First-principles data

Compound; Case; Theory; Change in supercell dipole along the outward surface normal, from the pre-reaction surface to the post-reaction surface free of gaseous products [e Å]
OH-terminated Si(111) (one OH per top-layer Si); etch step (*Si)3Si(OH) + HBr(g) → (*Si)3SiBr + H2O(g) (HBr replacing OH), 1.15 nm² cell; r²SCAN+rVV10; -0.16